DFT results

| crystal | space group | case | method | remark | result |
|---|---|---|---|---|---|
| NaGaAs | No. 12 | 1.5 GPa | PET-MAD-S 1.6 (machine-learned potential) | - | atomic volume 22.2 Å3/atom |
| Ti3Zn2Ge | No. 123 | - | PBEsol+SOC | - | electronic DOS in a window of about ±0.2 eV centered on the Fermi energy 0.923 states/eV per atom; largest local magnetic moment (spin contribution) 0.362 μ_B; maximum absolute site-resolved orbital moment m_orb 0.006 μ_B |
| GaAl2P2N | No. 44 | - | mBEEF | - | formation energy -0.61 eV atom⁻¹ |
| NaLuRuH6 | F-43m | +6.75% shear strain between [110] and [001] | AM05 | - | theoretical Eg^dir 2.550 eV |
| Sr4TeSe3 | No. 166 | - | r2SCAN | - | atomic volume 32.5 Å3/atom |
| MnCr2Se4 | No. 2 | under biaxial strain of -2% in the (001) plane | PBEsol | - | magnetic moment 0.00 μ_B/atom |
| AuAgCl6 | No. 148 | - | PBEsol | doubtful | orientationally averaged effective hole mass (harmonic average) 1.129 m_0 |
| ZrSnO4 | No. 141 | - | HSE06 | - | volumetric mass density 5.797 g/cm3; average nearest-neighbor distance ⟨dNN⟩ 1.957 Å; lattice parameter along the a axis 6.786 Å; lattice parameter c 6.815 Å; average nearest-neighbor distance at the 8-coordinate Zr site 2.244 Å |
| ZrTiGeS6 | No. 156 | - | revM06 | - | theoretical Eg^dir 2.885 eV |
| Ga4P2AsSb | No. 25 | - | HISS | doubtful | orientationally averaged effective hole mass (harmonic average) 0.202 m_0 |
| Zr2CuHg | No. 123 | - | HSE06 | - | B0 110 GPa |
| NaLiRaSnSe4 | No. 82 | +1.2% [001] uniaxial strain | r2SCAN | - | mean transverse strain ε_trans -0.304 % |